formula & symmetry & theory & valence-band separation Ev1 − Ev2 [eV] \\
\hline
AgBrCl6 & P-1 & r2SCAN+rVV10 & 0.26 \\
C6H5K2NaO7 & P-1 & r2SCAN+rVV10 & 0.02 \\
PaBi2K3O9 & P-3m1 & r2SCAN & 0.00 \\
BiY2H3 & C2/m & r2SCAN & 0.33 \\
AlBa2F7 & C2/c & r2SCAN & 0.00 \\
C10H9Cl2NO3 & P-1 & r2SCAN+rVV10 & 0.22 \\
TbHoO4H2 & Pm & r2SCAN & 0.38 \\
SnBaTl2Se4 & I-42m & r2SCAN+rVV10 & 1.07 \\
K6Na14MgTl18 & Pm-3 & r2SCAN & 0.00 \\
In2CuRbBr8 & R-3 & r2SCAN+rVV10 & 0.00 \\
γ-NaBH4 & - & r2SCAN & 0.00 \\
monoclinic Lu2O3 & - & r2SCAN & 0.00 \\
wurtzite MgTe & - & r2SCAN+rVV10 & 0.00 \\
GaCsCl4 & Pnma & r2SCAN+rVV10 & 0.00 \\
ZnMgRb2F6 & Fm-3m & r2SCAN & 0.00 \\
Ca4SiBr4 & C2/m & r2SCAN+rVV10 & 0.94 \\
Sm2As4O9 & P-1 & r2SCAN & 0.09 \\
PbK2S2 & P21/c & r2SCAN+rVV10 & 0.36 \\
CaSeBr & C2/m & r2SCAN+rVV10 & 0.37 \\
SrSnP2O8 & C2/c & r2SCAN & 0.03 \\
IrAgS2 & P63/mmc & r2SCAN & 0.17 \\
KLuP2O7 & P21/c & r2SCAN & 0.00 \\
TaCaK5P4 & Cc & r2SCAN+rVV10 & 0.00 \\
Nb2BaRb2O7 & C2/m & r2SCAN & 0.00 \\